First-principles data

DFT (r2SCAN) run on tetragonal Ni3Cu4Zn (No. 123), (110) surface plane, no spin finished: specific surface energy = 2.0 J m-2